1. GaInTe2 [P-3m1], atomically thin sheet, 3 layers: optB88-vdW (remark: doubtful) electron affinity χ 4.37 eV
2. strontium selenate (001) surface [P2_1/c], 10.4 Å film: GGA-PBEsol electron affinity χ 3.79 eV
3. Co2TeO3Cl2 [P2_1/m], atomically thin sheet, 2 layers: rVV10 electron affinity χ 6.27 eV
4. MgSnO2 [Ama2], (100) surface, 14.5 Å film: r2SCAN+rVV10 electron affinity χ 2.36 eV
5. Sn2CdPbTe4 (010) surface [C2/m], 4.4 Å film: r2SCAN+rVV10 electron affinity χ 3.73 eV
6. germanium(IV) oxide (010) surface [Cc], 13.4 Å film: mTASK (remark: doubtful: the cells may differ in a second way, such as a distortion that only some of them made, so their differences needn't come from the stated change) electron affinity χ 3.48 eV
7. AlInPSb (11-20) surface [P3m1], 6.3 Å film: mBEEF electron affinity χ 4.53 eV
8. TlCsTe (11-20) surface [P3m1], 9.9 Å film: HISS+SOC electron affinity χ 1.96 eV
9. PtCs2F4Cl2 (100) surface [I4/mmm], 3.5 Å film: GGA-PBEsol electron affinity χ 4.17 eV
10. lithium yttrium tetrafluoride (101) surface [I4_1/a], 9.3 Å film: HSE (remark: doubtful: the cell's symmetry or starting geometry may have kept it from a lower structure) electron affinity χ 1.13 eV
11. Li2KSb, (010) thin film, about 14 Å thick (on the ordered crystal's own axes): DFT-LDA electron affinity χ 2.26 eV
12. Rb2TeCl2Br4 [I4/m], (101) surface, 6.1 Å film: r²SCAN electron affinity χ 3.68 eV
13. Mo3W2Se10, point defect S_Se (site 2 of 5) in a sheet, 1 in 20: DFT-LDA electron affinity χ 4.10 eV
14. cadmium difluoride (110) surface [P4_2/mnm], 10.8 Å film: HSE electron affinity χ 4.75 eV; vs expt.: CdF2 (fluorite, Fm-3m): electron affinity = 4 eV (single crystal, photoemission yield)
15. CsAcS2 [R-3m], (11-20) surface, 4.4 Å film: r2SCAN+rVV10 electron affinity χ 1.54 eV
16. bismuth selenide bromide [P3m1], atomically thin sheet, 2 layers: DFT-LDA (remark: doubtful) electron affinity χ 4.71 eV
17. NbS2Br2 [C2/m], atomically thin sheet, 1 layer: DFT-LDA electron affinity χ 4.22 eV
18. SiGe (010) surface [Fmmm], 14.3 Å film, hydrogen-capped: GGA-PBEsol electron affinity χ 3.95 eV
19. BaI4 (100) surface [P-1], 23.0 Å film: HISS electron affinity χ 4.31 eV
20. YI3, Hf substituting for Y in a sheet, 1 in 8: HLE16 electron affinity χ 5.32 eV
21. ScAlN2, (001) film, about 8 Å thick ({100} on the underlying cubic axes): HSE electron affinity χ 1.65 eV
22. CdMgS2 (100) surface [P-4m2], 14.2 Å film: r²SCAN electron affinity χ 3.77 eV
23. Al2PAs (11-20) surface [P-6m2], 9.1 Å film: HSE (remark: doubtful: this k-mesh is coarse for a metal) electron affinity χ 3.95 eV
24. Sn3ZrSe8 [P2/m], atomically thin sheet, 2 layers: HSE06+D3 electron affinity χ 5.65 eV